Calculated properties

Calculations on tetragonal Ti2HfIr2CoGa2 (P-4m2, no. 115) with HSE06 (remark: doubtful: it relaxed to a cell whose proportions differ from the given one's by over 8%) yield an average volume per atom of 15 A^3/atom.